compound & symmetry & system & functional & remark & result \\
\hline
alpha-Al$_2$O$_3$ & R$\bar{3}$c & Mn on the Al site, charge +1, spin 3/2, about C3 symmetry, nucleus: Al with 6 O at 1.84 to 1.99 Å, 2.82 Å from the atom with the most spin, mean of 3 alike & r²SCAN on HSE06 geometries & - & e²qQ/h of ²⁷Al -1.97 MHz; spin density integrated over the atom's Voronoi cell 0.003 electrons \\
reaction 2 Ni(CH2CHCH2)2(g) + 13/2 [AlH(CH3)2]2(g) → Ni2Al3(s) + 4 Al(CH2CHCH2)(CH3)2(g) + 6 Al(CH3)3(g) + 13/2 H2(g) & - & - & ωB97M-V with measured sublimation enthalpies and rev-vdW-DF2's formation energy of the solid & this method missed its lab check & ΔH$_r$ at 298 K -2.02 eV \\
Ga–P bond oxidation in Ga(OH)$_2$(H$_2$O)-PH$_2$ (GaP model cluster) by aqueous HO$_2$⁻ & - & extra explicit H2O: 3, etchant: 1 mol/L, reaction type: multistep oxidation & B3LYP-D4/C-PCM & this method missed its lab check; the metal has fewer neighbors than in many solids, so may react far more easily than its film; the metal may hold too few waters; ωB97M-V's barriers on metals are below measured ones & Gibbs free energy increase at 25 °C between the two points that define the ωB97M-V barrier 84.4 kJ mol⁻¹ \\
Si(100)-(2×1), with one NH2 and one H on each dimer, and every NH2 on the same side of the row & - & etch step (*Si)2(*SiH)Si(NH2) + HF(g) + HF(g) → (*Si)2SiF(NH2) + *SiH2 + HF(g) (HF breaking the Si-Si dimer bond, with a second HF as the proton's relay), 1.18 nm² cell & RPBE//r²SCAN+rVV10 & not checked against measurements & E(slab with both reactants co-adsorbed) − E(slab) − ΣE(isolated molecules) -0.94 eV; E(separated products) − E(separated reactants) -0.76 eV; energy of reaction for the most favourable site examined, with reactants and products at infinite separation -0.83 eV; energy of reaction from infinitely separated reactants to surface-bound products prior to desorption -0.95 eV; desorption energy E$_{des}$ of the volatile product 0.19 eV \\